{"compound": "gas-phase ligand-exchange TS for SiH2I2 + AlH3 → SiH3I + AlH2I", "system": "singlet path", "method": "ωB97X-D3(BJ)", "absolute frequency of the imaginary mode [cm⁻¹]": 58, "r_Si–Al (extra reactant–reactant bond) [Å]": 2.98, "Si–Al Mayer BO (additional inter-reactant bond)": 0.17, "Hirshfeld charge of the first reactant fragment [e]": 0.07}
{"compound": "the transition state of the gas-phase addition MoO2Br2 + HCHO → Mo(HCOO)(OH)Br2", "system": "singlet path, step 2 of 2", "method": "ωB97X-D3(BJ)", "absolute frequency of the imaginary mode [cm⁻¹]": 1697, "r_Mo–C (extra reactant–reactant bond) [Å]": 2.37, "Mo–C Mayer BO (additional inter-reactant bond)": 0.20, "r_Mo–O (extra reactant–reactant bond) [Å]": 1.98, "Mo–O Mayer BO (additional inter-reactant bond)": 0.87, "Hirshfeld charge of the first reactant fragment [e]": 0.00}
{"compound": "transition state of the gas-phase ligand exchange Ru(C2H5)Cp(CO)2 + SiCl4 → RuCpCl(CO)2 + SiCl3CH2CH3", "system": "singlet path", "method": "ωB97X-D3(BJ)", "absolute frequency of the imaginary mode [cm⁻¹]": 138, "Hirshfeld charge of the first reactant fragment [e]": 0.53}
{"compound": "gas-phase ligand-exchange TS for B(CH3)3 + AlCl3 → BCl(CH3)2 + Al(CH3)Cl2", "system": "singlet path", "method": "ωB97X-D3(BJ)", "absolute frequency of the imaginary mode [cm⁻¹]": 244, "Hirshfeld charge of the first reactant fragment [e]": 0.05}
{"compound": "the transition state of the gas-phase silylation GeCl4 + Si2H6 → GeCl3SiH3 + SiH3Cl", "system": "singlet path", "method": "ωB97X-D3(BJ)", "absolute frequency of the imaginary mode [cm⁻¹]": 273, "r_Ge–Si (extra reactant–reactant bond) [Å]": 2.81, "Ge–Si Mayer BO (additional inter-reactant bond)": 0.29, "Hirshfeld charge of the first reactant fragment [e]": -0.18}
{"compound": "gas-phase ligand-exchange TS for RuCl2(CO)3 + AlH3 → RuHCl(CO)3 + AlH2Cl", "system": "singlet path, step 2 of 2", "method": "ωB97X-D3(BJ)", "absolute frequency of the imaginary mode [cm⁻¹]": 150, "r_Ru–Al (extra reactant–reactant bond) [Å]": 2.76, "Ru–Al Mayer BO (additional inter-reactant bond)": 0.25, "r_Cl–Al (extra reactant–reactant bond) [Å]": 2.80, "Cl–Al Mayer BO (additional inter-reactant bond)": 0.23, "Hirshfeld charge of the first reactant fragment [e]": 0.09}
{"compound": "transition state for the gas-phase protolysis reaction RhCl(PF3)2 + HCOOH → Rh(HCOO)(PF3)2 + HCl", "system": "singlet path", "method": "ωB97X-D3(BJ)", "absolute frequency of the imaginary mode [cm⁻¹]": 241, "Hirshfeld charge of the first reactant fragment [e]": 0.15}
{"compound": "transition-state structure for vapor-phase formation of MoO2(OSiH2OSiH2OSiH2Br)Br from MoO2Br2 and cyclo-(OSiH2OSiH2OSiH2)", "system": "singlet path; second reactant: a molecular model of a siloxane ring of three Si; surface modeled: silica", "method": "ωB97X-D3(BJ)", "absolute frequency of the imaginary mode [cm⁻¹]": 64, "Hirshfeld charge of the first reactant fragment [e]": 0.07}
{"compound": "gas-phase ligand-exchange TS for CuCl + Si2H6 → CuH + SiH3SiH2Cl", "system": "singlet path", "method": "ωB97X-D3(BJ)", "absolute frequency of the imaginary mode [cm⁻¹]": 152, "r_Cu–Si (extra reactant–reactant bond) [Å]": 2.29, "Cu–Si Mayer BO (additional inter-reactant bond)": 0.61, "Hirshfeld charge of the first reactant fragment [e]": 0.08}
{"compound": "gas-phase oxidative-addition TS for Rh(CH2CHCH2)(CO)2 + NH3 → RhH(CH2CHCH2)(NH2)(CO)2", "system": "singlet path", "method": "ωB97X-D3(BJ)", "absolute frequency of the imaginary mode [cm⁻¹]": 1038, "Hirshfeld charge of the first reactant fragment [e]": 0.16}
{"compound": "transition state of the gas-phase reaction Ru(chd)(CO)2 + Si(OH)(OSiH3)3 → RuH(OSi(OSiH3)3)(chd)(CO)2", "system": "singlet path; second reactant: a molecular model of a lone silanol; surface modeled: silica; chd: 1,3-cyclohexadiene", "method": "ωB97X-D3(BJ)", "absolute frequency of the imaginary mode [cm⁻¹]": 1167, "Hirshfeld charge of the first reactant fragment [e]": 0.34}
{"compound": "transition state of the gas-phase reaction Si(CH3)2(N(CH3)2)2 + SiH(OSiH3)3 → SiH(CH3)2(N(CH3)2) + Si(OSiH3)3(N(CH3)2)", "system": "singlet path; second reactant: a molecular model of a hydride; surface modeled: silica", "method": "ωB97X-D3(BJ)", "absolute frequency of the imaginary mode [cm⁻¹]": 138, "Hirshfeld charge of the first reactant fragment [e]": 0.12}
{"compound": "the transition state of the gas-phase oxidative addition Ru(C6H6) + NH3 → RuH(C6H6)(NH2)", "system": "singlet path", "method": "ωB97X-D3(BJ)", "absolute frequency of the imaginary mode [cm⁻¹]": 1199, "Hirshfeld charge of the first reactant fragment [e]": 0.08}
{"compound": "transition state of the gas-phase protolysis Pt(acac)2 + HCl → Pt(acac)Cl + Hacac", "system": "singlet path; Hacac: acetylacetone (enol), acac: acetylacetonate", "method": "ωB97X-D3(BJ)", "absolute frequency of the imaginary mode [cm⁻¹]": 322, "Hirshfeld charge of the first reactant fragment [e]": 0.27}
{"compound": "transition state on the gas-phase abstraction pathway from PtCl2(CO)2 + H to PtCl(CO)2 + HCl", "system": "doublet path", "method": "ωB97X-D3(BJ)", "absolute frequency of the imaginary mode [cm⁻¹]": 515, "r_Pt–H (extra reactant–reactant bond) [Å]": 1.64, "Pt–H Mayer BO (additional inter-reactant bond)": 0.60, "Hirshfeld charge of the first reactant fragment [e]": -0.01, "spin density summed over the first reactant's atoms": 0.95}
{"compound": "the transition state of the gas-phase ligand exchange WOCl4 + AlH(CH3)2 → WH(O)Cl3 + Al(CH3)2Cl", "system": "singlet path, step 2 of 2", "method": "ωB97X-D3(BJ)", "absolute frequency of the imaginary mode [cm⁻¹]": 86, "Hirshfeld charge of the first reactant fragment [e]": 0.03}
{"compound": "transition state of the gas-phase ligand exchange SiH3N(CH3)2 + Al(CH3)3 → SiH3CH3 + Al(N(CH3)2)(CH3)2", "system": "singlet path", "method": "ωB97X-D3(BJ)", "absolute frequency of the imaginary mode [cm⁻¹]": 290, "r_Si–Al (extra reactant–reactant bond) [Å]": 2.79, "Si–Al Mayer BO (additional inter-reactant bond)": 0.16, "Hirshfeld charge of the first reactant fragment [e]": -0.01}
{"compound": "gas-phase ligand-exchange TS for HfCl4 + SiH2Cl2 → HfHCl3 + SiHCl3", "system": "singlet path, step 1 of 2", "method": "ωB97X-D3(BJ)", "absolute frequency of the imaginary mode [cm⁻¹]": 122, "r_Hf–Si (extra reactant–reactant bond) [Å]": 2.96, "Hf–Si Mayer BO (additional inter-reactant bond)": 0.18, "r_Hf–Cl (extra reactant–reactant bond) [Å]": 2.75, "Hf–Cl Mayer BO (additional inter-reactant bond)": 0.32, "Hirshfeld charge of the first reactant fragment [e]": -0.08}
{"compound": "transition state of the gas-phase abstraction TiCpCl3 + CH3 → TiCpCl2 + CH3Cl", "system": "doublet path", "method": "ωB97X-D3(BJ)", "absolute frequency of the imaginary mode [cm⁻¹]": 696, "r_Ti–C (extra reactant–reactant bond) [Å]": 3.96, "Ti–C Mayer BO (additional inter-reactant bond)": 0.17, "Hirshfeld charge of the first reactant fragment [e]": -0.07, "spin density summed over the first reactant's atoms": 0.38}
{"compound": "the transition state of the gas-phase reaction SiCl(CH3)3 + SiH(OSiH3)3 → Si(CH3)3(Si(OSiH3)3) + HCl", "system": "singlet path; second reactant: a molecular model of a hydride; surface modeled: silica", "method": "ωB97X-D3(BJ)", "absolute frequency of the imaginary mode [cm⁻¹]": 818, "r_Si–H (extra reactant–reactant bond) [Å]": 1.75, "Si–H Mayer BO (additional inter-reactant bond)": 0.28, "r_Cl–Si (extra reactant–reactant bond) [Å]": 3.19, "Cl–Si Mayer BO (additional inter-reactant bond)": 0.16, "Hirshfeld charge of the first reactant fragment [e]": -0.08}
{"compound": "transition state of the gas-phase oxidative addition Rh(acac)(CO) + CH4 → RhH(acac)(CH3)(CO)", "system": "singlet path, step 2 of 2; acac: acetylacetonate", "method": "ωB97X-D3(BJ)", "absolute frequency of the imaginary mode [cm⁻¹]": 617, "Hirshfeld charge of the first reactant fragment [e]": 0.05}
{"compound": "the transition state of the gas-phase ligand exchange RhCl(CO)2 + AlH3 → RhH(CO)2 + AlH2Cl", "system": "singlet path, step 2 of 2", "method": "ωB97X-D3(BJ)", "absolute frequency of the imaginary mode [cm⁻¹]": 249, "r_Rh–Al (extra reactant–reactant bond) [Å]": 2.46, "Rh–Al Mayer BO (additional inter-reactant bond)": 0.40, "r_Rh–H (extra reactant–reactant bond) [Å]": 2.22, "Rh–H Mayer BO (additional inter-reactant bond)": 0.15, "Hirshfeld charge of the first reactant fragment [e]": 0.01}
{"compound": "transition state of the gas-phase oxidative addition Ir(acac)(cod) + Si2H6 → Ir(SiH3)2(acac)(cod)", "system": "singlet path; acac: acetylacetonate, cod: 1,5-cyclooctadiene", "method": "ωB97X-D3(BJ)", "absolute frequency of the imaginary mode [cm⁻¹]": 137, "Hirshfeld charge of the first reactant fragment [e]": 0.12}
{"compound": "transition state of the gas-phase oxidative addition Rh(EtCp) + SiH4 → RhH(EtCp)(SiH3)", "system": "triplet path, step 2 of 2", "method": "ωB97X-D3(BJ)", "absolute frequency of the imaginary mode [cm⁻¹]": 861, "Hirshfeld charge of the first reactant fragment [e]": 0.25, "spin density summed over the first reactant's atoms": 1.88}